First-principles data

PBEsol+D3(BJ) predicts that hexagonal InGaSe2 in No. 187 (-0.8% biaxial strain parallel to (0001)) has an electron effective mass of 0.10 m_e.
DFT (PBE) predicts that rhombohedral Y2ScInN4 in No. 166 has an electron effective mass of 0.41 m_e.